r2SCAN meta-GGA predicts that BeThB$_{2}$O$_{6}$ (space group Pca2$_{1}$, orthorhombic) has a density of 6.84 g cm⁻³, an energy above the convex hull of competing phases of 20 meV per atom and a cohesive energy (E$_{coh}$) of 7.04 eV/atom.
r2SCAN meta-GGA predicts that Rh2TiSn (space group Fm-3m) has a density of 9.85 g cm⁻³, a cohesive energy (E$_{coh}$) of 5.41 eV/atom and a DOS at E$_{F}$ of 0.992 per eV per atom.
r2SCAN+rVV10 predicts that LiLaS$_{2}$ (space group P2/m, monoclinic) (nonmagnetic calculation) has a density of 3.48 g cm⁻³ and a cohesive energy (E$_{coh}$) of 5.06 eV/atom.
r2SCAN meta-GGA predicts that NaZnCo$_{2}$O$_{4}$ (space group Imma, orthorhombic) has a density of 5.97 g cm⁻³ and a cohesive energy (E$_{coh}$) of 4.34 eV/atom.
r2SCAN meta-GGA gives zinc orthotellurate (Zn$_{3}$TeO$_{6}$) (space group R3, rhombohedral) a density of 6.50 g cm⁻³, an energy above the convex hull of competing phases of 30 meV per atom and a cohesive energy (E$_{coh}$) of 3.82 eV/atom.
r2SCAN meta-GGA gives niobium oxyphosphate (NbO(PO$_{4}$)) (space group P4/n, tetragonal) a density of 4.00 g cm⁻³, an energy above the convex hull of competing phases of -37 meV per atom and a cohesive energy (E$_{coh}$) of 6.12 eV/atom.
DFT (PBEsol) gives Ba$_{2}$HfSnO$_{6}$ (space group Fm$\bar{3}$m, cubic) a density of 7.83 g cm⁻³.
r2SCAN+rVV10 gives Lu2Ag2CdSe5 (space group C2/m) a density of 7.77 g cm⁻³, an energy above the convex hull of competing phases of 51 meV per atom and a cohesive energy (E$_{coh}$) of 4.22 eV/atom.
DFT (PBEsol) gives RaAc$_{3}$ (space group Pm$\bar{3}$m, cubic) a density of 8.34 g cm⁻³ and a DOS at E$_{F}$ of 1.92 per eV per atom.
r2SCAN meta-GGA gives Cs$_{3}$Li$_{3}$BiSb (space group R3m, rhombohedral) a density of 3.80 g cm⁻³, an energy above the convex hull of competing phases of 38 meV per atom and a cohesive energy (E$_{coh}$) of 2.05 eV/atom.
r2SCAN meta-GGA predicts that PbSn(BF$_{4}$)F$_{3}$ (space group Cc, monoclinic) has a density of 4.89 g cm⁻³ and a cohesive energy (E$_{coh}$) of 4.60 eV/atom.
r2SCAN meta-GGA gives RbLiBeF$_{4}$ (space group F$\bar{4}$3m, cubic) a density of 2.60 g cm⁻³ and an energy above the convex hull of competing phases of 29 meV per atom.